First-principles data

At the r2SCAN-D4//PBE0-D3(BJ) level, the gas-phase reaction Al(C2H5)2(EtCp) → AlH(C2H5)(EtCp) + C2H4 (remark: the same calculation in ωB97M-V missed its lab check on main-group barriers) shows an Eyring activation enthalpy at 298 K (single step) of 144.1 kJ mol⁻¹.
At the r2SCAN+rVV10 level, an unsupported (10-10) slab of corundum-type α-Al2O3 (space group R-3c) containing 12 cation layers (hkl in the 4.8 × 4.8 × 13.0 Å cell setting, 6 H2O/62 Å² adsorbed on each face) (remark: not checked against measurements) shows an average cation Bader charge in cation layer 1 from the surface (averaged over both surfaces) of 2.52 e, an average cation Bader charge in cation layer 2 from the surface (averaged over both surfaces) of 2.52 e, an average cation Bader charge in cation layer 3 from the surface (averaged over both surfaces) of 2.52 e, an average cation Bader charge in cation layer 4 from the surface (averaged over both surfaces) of 2.52 e, an average cation Bader charge in cation layer 5 from the surface (averaged over both surfaces) of 2.52 e and an average cation Bader charge in cation layer 6 from the surface (averaged over both surfaces) of 2.52 e.
According to r2SCAN-D4//ωB97X-D3(BJ), gaseous C5Me5⁺ (triplet, cation of: pentamethylcyclopentadienyl radical) (remark: the singlet is spin-contaminated, so the true gap is probably about twice this) has a singlet energy relative to the triplet (without ZPE) of 0.17 eV.
According to rev-vdW-DF2, HCO_ads → CH_ads + O_ads on silicon-terminated tetragonal WSi2(112) (remark: this method missed its lab check) has a transition-state energy relative to the adsorbed reactant of 0.83 eV.
According to DFT-HSE06, ZrIrSn intermetallic in P-62c (r2SCAN lattice parameters and atomic positions) has a specific Sharvin conductance, (0001) plane of 0.295 ×10¹⁵ S/m², a specific Sharvin conductance, (10-10) plane of 0.125 ×10¹⁵ S/m², a specific Sharvin conductance, (11-20) plane of 0.126 ×10¹⁵ S/m² and a specific Sharvin conductance, (10-11) plane of 0.207 ×10¹⁵ S/m².
At the HSE06 (relaxed in HSE06) level, interstitial H in amorphous In-Ga-Zn oxide (In:Ga:Zn = 2:1:2) (161-atom sample no. 5, Fermi level at the conduction band minimum, against ½H2) (remark: a learned potential made the glass; not checked against measurements) shows a formation energy of the most favorable site in the +1 charge state of -1.29 eV and a formation energy E_f at the most favorable site for charge -1, with the -1 state restricted to the hydride of 0.56 eV.
According to DFT-r2SCAN, an In atom (bonded to 5 O and 1 H; to 6 O without the defect; 2.16 Å from the defect) at an O vacancy holding one H (charge +1; as H on metal; the missing O was bonded to 2 In and 2 Zn; nearest metals Zn at 1.9 Å, In at 2.1 Å, In at 2.3 Å, Zn at 2.9 Å and Zn at 3.5 Å) in amorphous indium zinc oxide with an atomic In:Zn ratio of 1:2 (remark: such values missed their lab check, which had only other elements; a learned potential made the glass) has a ¹¹⁵In NQCC (C_Q) of 101 MHz and a quadrupolar asymmetry of 0.47.
At the rev-vdW-DF2 level, PO* → O* + P* on Rh(111) (remark: this method missed its lab check) shows a transition-state energy relative to the adsorbed reactant of 1.33 eV.
According to RPBE//rev-vdW-DF2, Ti(CH3CH(CH3)O)(NH3) on N/Ti-terminated TiN(100) (remark: the same calculation in rev-vdW-DF2 missed its lab check) has a ΔE_form, energy zero set by solid Ti and CH4, H2O, NH3 and H2 gases of 2.45 eV.
According to RPBE + transition-state theory with r2SCAN vibrations, the Ni adatom on Si-terminated fluorite NiSi2(311) (without reconstruction, thermodynamically most stable termination) (remark: the same calculation in r2SCAN missed its lab check on pure metals' adatoms; its lowest form is Ni on Si's site plus Si adatom; which defect holds an off-stoichiometry is unsure; a lower path may exist; a lower form of the defect may exist; this ideal face wouldn't be stable in equilibrium) has a log10 surface mass diffusivity δD [cm³/s], stoichiometric crystal, across [0-11], 100 °C of -36.9, a log10 surface mass diffusivity δD [cm³/s], stoichiometric crystal, across [0-11], 300 °C of -27.4 and a log10 surface mass diffusivity δD [cm³/s], stoichiometric crystal, across [0-11], 400 °C of -24.9.
At the DFT-r2SCAN level, Co impurity at the fcc-Cu Σ13(320)[001] STGB (substitutional at the most compressed Cu site, one solute per 0.69 nm²) (remark: this method missed its lab check) shows a solute binding energy relative to a substitutional site in bulk Cu, negative if bound of 0.09 eV.
At the ωB97M-V/SMD//B3LYP-D4 with 12 explicit outer waters level, the triply charged cation [Co(NH3)2(H2O)4]³⁺ in water (oct., spin mult. 1) shows a total outer-water charge (IAO) of 0.78 e.
At the PBEsol on r2SCAN+rVV10 geometries level, a short-circuited MoSi2(110)/wurtzite GaN(0001)/MoSi2(110) capacitor (8 cation planes thick, tetragonal MoSi2 strained to fit the film, single domain) (remark: not checked against measurements; the electrode is strained by up to 5.8%; an electrode reconstructed; an interface reacted) shows an E_z in the film (+z along the out-of-plane polarization) of 3.2 MV/cm.
At the rev-vdW-DF2 level, Al/Ir-terminated IrAl(110) with H in a subsurface interstitial position (2.0 H/nm², most stable site at depth ≤ 2.15 Å) shows a H height above the topmost atoms of the clean surface of -0.62 Å, a shortest d(H–Ir) of 1.74 Å, a shortest d(H–Al) of 1.94 Å and a Bader effective charge of H of -0.39 e.
According to r2SCAN-D4/SMD//B3LYP-D4 with 12 explicit outer waters, the acid ionization of [MoO2(O2)(H2O)2] to [MoO2(O2)(OH)]⁻ and H⁺ with loss of H2O in aqueous solution (ligand, in any protonation state: peroxide) (remark: the same calculation in ωB97M-V/SMD missed its lab check; the method's mean absolute error on like measurements is 2.6 log units) has a −log₁₀ K_a (T = 25 °C) of 1.9.
According to transition-state theory with Eckart tunneling on PW6B95-D3(BJ)//ωB97X-D3(BJ), NbCl5 + SiH2Cl2 → NbHCl4 + SiHCl3 (gas-phase ligand exchange) (remark: not checked against measurements) has a log₁₀ of the second-order rate constant (cm³ molecule⁻¹ s⁻¹) in the infinite-pressure limit at 100 °C of -23.2, a log₁₀ of the second-order rate constant (cm³ molecule⁻¹ s⁻¹) in the infinite-pressure limit at 200 °C of -21.5, a log₁₀ of the second-order rate constant (cm³ molecule⁻¹ s⁻¹) in the infinite-pressure limit at 300 °C of -20.3 and a log₁₀ of the second-order rate constant (cm³ molecule⁻¹ s⁻¹) in the infinite-pressure limit at 400 °C of -19.5.
At the r2SCAN+rVV10 level, the reaction Si-O + HF → Si-F + H-O of one molecule with one Si-O bond in amorphous silicon oxyfluoride (SiOF) whose F atomic fraction is 7% (represented by Si36F8O68) (one typical bond, r = 1.63 Å, θ(Si–O–Si) = 130°, nearest neighbors of attacked Si: 4 O, of leaving O: 2 Si) (remark: this method missed its lab check on reaction energies; the glass is a bond-switching model) shows a Δ_rG at 25 °C and gas partial pressures of 1 bar each of 0.32 eV, a Δ_rG at 400 °C and gas partial pressures of 1 bar each of 0.89 eV and a Δ_rG at 900 °C and gas partial pressures of 1 bar each of 1.63 eV.
At the transition-state theory on rev-vdW-DF2//r2SCAN+rVV10 level, the reaction C4H12NSi* + H2O → C4H13NOSi + H* at a full inhibitor layer of bis(dimethylamino)dimethylsilane (bound by SiMe2(NMe2)2 → SiC4H12N* + C2H6N*; 1.3 per nm²) on bare W(110) (1.48 nm² cell, gas at 10 Pa) (remark: r2SCAN+rVV10 missed its lab check on layers' densities and losses; the loss may only thin the layer) shows a log10(r_net / s⁻¹) per site at 150 °C, competing reactions neglected of -2.1, a log10(r_net / s⁻¹) per site at 250 °C, competing reactions neglected of 1.3, a log10(r_net / s⁻¹) per site at 350 °C, competing reactions neglected of 1.4 and a log10(r_net / s⁻¹) per site at 450 °C, competing reactions neglected of 1.3.
According to r2SCAN+rVV10, one CH4 molecule in amorphous SiCN:H with a hydrogen content of 21 at.% (simulation cell Si46N32C26H28) (saddle point at one simulation cell's bottleneck, Si8C4N4 ring, centered 1.51 Å from the closest atom of the pristine glass, closest contact H···H = 1.81 Å) (remark: the glass is a bond-switching model; for the intact gas, which may also react with the glass) has a harmonic vibrational frequency of the guest's 7th highest mode with the glass atoms frozen of 1360 cm^-1, a harmonic vibrational frequency of the guest's 8th highest mode with the glass atoms frozen of 1340 cm^-1, a harmonic vibrational frequency of the guest's 9th highest mode with the glass atoms frozen of 1280 cm^-1, a harmonic vibrational frequency of the guest's 10th highest mode with the glass atoms frozen of 650 cm^-1, a harmonic vibrational frequency of the guest's 11th highest mode with the glass atoms frozen of 520 cm^-1 and a harmonic vibrational frequency of the guest's 12th highest mode with the glass atoms frozen of 390 cm^-1.
At the r2SCAN + T-matrix level, substitutional Bi in diamond-cubic Ge in Fd-3m (defect charge of +1) (remark: not checked against measurements) shows a phonon-scattering resonance frequency f_res of 1.6 THz.
At the harmonic transition-state theory on RPBE//rev-vdW-DF2 level, the reaction Ti(N(CH3)2)2* → Ti(CH3NCH2)(N(CH3)2)* + H* on Si/Ti-terminated C54-TiSi2(131) (axes a < b < c) shows a base-10 logarithm of the forward reaction rate constant in s⁻¹ at 200 °C of 6.2, a base-10 logarithm of the forward reaction rate constant in s⁻¹ at 300 °C of 7.2, a base-10 logarithm of the forward reaction rate constant in s⁻¹ at 400 °C of 7.9 and a log10 k_b (s⁻¹ per site, unit coverages) at 300 °C of 7.9.
According to scalar-relativistic PBE0, an isolated Re⁰–Au⁰ atom pair (collision treated classically, repulsive wall only, lowest state found, as a function of relative translational energy) (remark: not checked against measurements) has an elastic momentum-transfer cross section Q_m at 100 eV of 5.53 Å², an elastic momentum-transfer cross section Q_m at 300 eV of 3.71 Å², an elastic momentum-transfer cross section Q_m at 1000 eV of 2.24 Å² and an elastic momentum-transfer cross section Q_m at 3000 eV of 1.32 Å².
At the HSE06 (partly with r2SCAN force constants) + T-matrix and Boltzmann transport level, a Hf dopant on a Sn site in tetragonal rutile SnO2 (defect conc. 1E20/cm³, charge 0) (remark: the same calculation in r2SCAN missed its lab check) shows an in-plane (⊥ c) lattice thermal conductivity at 300 K of 33.8 W m-1 K-1 and a phonon thermal conductivity parallel to the c-axis at T = 300 K of 50.0 W m-1 K-1.
According to DD-RSH-CAM, a C dopant on an In site in ZB InP (remark: a charge may not be stable; this method missed its lab check) has a lowest stable charge state of -1 e.